Q: What does DFT-r2SCAN give for diffusion of P along the (20$\bar{2}$1)[1$\bar{2}$10] symmetric tilt GB in hcp Ru (remark: this method missed its lab check)?
A: The relative energy of substitutional P, referenced to the most stable P state there is 0.00 eV, the energy of the P_Ru–V_Ru pair relative to the most stable P state there is 1.32 eV and the ΔE of the P interstitial or interstitialcy vs. the most stable P configuration there is 1.36 eV.